First-principles data

benzene adsorbed on bare Rh(111), adsorbed without dissociation, 1.01/nm² / rev-vdW-DF2 / shortest bond from adsorbate C to surface Rh 2.18 Å